Simulation summary

[DFT-PBEsol] MgV2O4 [#141], Bi replacing vanadium (Bi(V)), 1 in 8 (remark: doubtful): substitution energy E_sub = 4.66 eV
[MACE-MPA-0 (machine-learned potential)] T′-La2CuO4 [I4/mmm], Rh substituting for Cu, 1 in 5: substitution energy E_sub = 0.49 eV
[rMS-RPBEl] InAlN2 [#8], Zn replacing Al (Zn(Al)) (site 2 of 3), 1 in 8 (remark: doubtful: it includes the strain energy of another functional's geometry): substitution energy E_sub = 4.21 eV
[DFT-PBEsol] Sr2MnNi3Ge4 [#21], Ag replacing Ni (Ag(Ni)) (5-fold site), 1 in 9 (remark: doubtful: it relaxed to a cell whose proportions differ from the given one's by over 8%): substitution energy E_sub = 0.68 eV
[vdW-DF-cx] titanium trisulfide (TiS3) [#11], Bi replacing S (Bi(S)) (site 2 of 3), 1 in 24 (remark: doubtful: it includes the strain energy of another functional's geometry): substitution energy E_sub = 1.85 eV
[PET-OMat-S (machine-learned potential)] CaAl4 [#139], La replacing Ca (La(Ca)), 1 in 9: substitution energy E_sub = -0.79 eV
[DFT-PBEsol] hcp magnesium, substitutional Ag impurity (Ag(Mg)), 1 in 36 (remark: doubtful): substitution energy E_sub = -0.25 eV
[DFT (r2SCAN)] ScAlGe [#129], Hf replacing Sc (Hf(Sc)), 1 in 8: substitution energy E_sub = 0.32 eV
[SOGGA] stannite-type Cu2HgSnSe4, Ag replacing Cu (Ag(Cu)), 1 in 8 (remark: doubtful: it includes the strain energy of another functional's geometry): substitution energy E_sub = 0.28 eV
[DFT (r2SCAN)] Mg2Sc2Au3Zn [#115], Pb replacing Mg (Pb(Mg)), 1 in 8: substitution energy E_sub = 0.85 eV
[r²SCAN+D3(BJ)] MgAu2F8 [#14], Cl replacing F (Cl(F)) (site 1 of 4), 1 in 32: substitution energy E_sub = 1.67 eV
[DFT-PBEsol] L11 PdAg [#166], Cu replacing Pd (Cu(Pd)), 1 in 16: substitution energy E_sub = 0.20 eV